Calculated properties

Compound; Symmetry; Case; Theory; Remark; Result
trigonal MoSSe; #164; neutral Mo monovacancy (next to 6 Se), 36-atom cell; r2SCAN+D3(BJ); -; "average outward displacement of the defect's nearest neighbors -0.027 angstrom; largest atomic shift in the host crystal 0.039 angstrom"
tetragonal C2TaZr; #123; -; PBEsol; -; "cell parameter a 3.218 angstrom; lattice parameter c 4.538 angstrom; density ρ 10.47 g/cc; average nearest-neighbour interatomic distance 2.269 angstrom; minimum atomic pair distance r_min 2.269 angstrom"
monoclinic SSeSn2; #11; two-dimensional structure, 1 layer; LDA; -; calculated band gap 0.81 eV
monoclinic PtSe8Sn3; #12; two-dimensional structure, 1 layer; PBE0@PBE; -; conduction band minimum below the vacuum level 4.46 eV
trigonal FeLiSSe(11-20) surface; #156; 3.5 Å film; PET-OMat-S (machine-learned potential); -; E_surf 0.06 J/m2
PtAu; P-6m2; Hg substituting for Au, 1 in 18; PBEsol; -; energy of substitution -0.21 eV
B1 FK(001) surface; -; 8.1 Å film; PBEsol; -; E_surf 0.26 J/m2
Li2AgCl3; Immm; (010) surface, 13.1 Å film; PBE; -; conduction band minimum below the vacuum level 2.63 eV
cubic AlCuRu(110) surface; #216; 7.9 Å film; PBEsol; -; workfunction 4.55 eV
monoclinic C2GeN8SiSn2; #6; -; PBE; doubtful: the cell and its end members may not have kept one structure; ΔE_mix vs. Pm Sn2GeSi3N8 and Pm Sn2GeC3N8 13.23 meV atom⁻¹
trigonal GaIn2Sb3; #156; -; PBE+D3(BJ); doubtful; average DOS within approximately ±0.4 eV of the Fermi level 0.050 states/eV per atom
Sr3VMnO8; R3m; neutral Sr vacancy (site 1 of 3), 26-atom cell, from the pure elements; PBEsol; -; formation energy 7.02 eV
GeLaPt2Si; -; (010)-oriented slab, about 11 Å thick ({100} on the underlying tetragonal axes), with Sc for the outermost La; PBEsol; -; workfunction 4.54 eV
trigonal AlAsInP(11-20) surface; #156; 6.2 Å film; PBE; -; ionization potential (IP) 5.32 eV
trigonal Hf3SSe2Te3; #156; neutral Se monovacancy (site 1 of 2), 36-atom cell; rev-vdW-DF2; -; average DOS within approximately ±0.4 eV of the Fermi level 0.363 states/eV per atom
monoclinic MoTe4W; #8; two-dimensional structure, 2 layers; PBE+D3(BJ); -; "average nearest-neighbour interatomic distance 2.720 angstrom; thickness between the outermost atoms 10.52 angstrom; average layer spacing d_avg 6.882 angstrom"
Lu2SO2; Ima2; -; MACE-MPA-0+D3(BJ) (machine-learned potential); -; "GH 55.75 GPa; VRH Young's modulus 146.5 GPa; maximum zone-centre phonon frequency ω_max of the modelled cell 537.8 cm^-1; νH 0.314; polycrystalline longitudinal sound velocity 4.903 km s⁻¹; shear sound speed (polycrystalline) 2.553 km s⁻¹"
monoclinic CHf3N2; #12; neutral Hf monovacancy (site 1 of 2), 30-atom cell, from the pure elements; PBEsol; -; formation energy 4.22 eV
rhombohedral AlCr2O6V; #146; substitutional Sn impurity at the Al site, 1 in 4; PBE+U; not the ground state; "total spin magnetic moment of the cell 33 μ_B; max. atomic spin moment ms 3.062 μ_B"
orthorhombic BaO6PbZr2; #25; -; revPBE; -; bulk modulus 120 GPa
LiMgPt4; P-6; neutral Mg-on-Li antisite, 36-atom cell; PBEsol; -; average DOS within approximately ±0.4 eV of the Fermi level 0.508 states/eV per atom
tetragonal MoO6W; #99; -; MACE-MPA-0 (machine-learned potential); -; maximum zone-centre phonon frequency ω_max of the modelled cell 964.4 cm^-1
tetragonal AuCo(110) surface; #123; 5.9 Å film; PBE; -; "average DOS within approximately ±0.2 eV of the Fermi level 1.324 states/eV per atom; spin polarization around the Fermi energy -75.57 %; max. atomic spin moment ms 1.966 μ_B"
rhombohedral MoW4; #166; -; EAM (force field); -; volume per atom 15.9 Å3/atom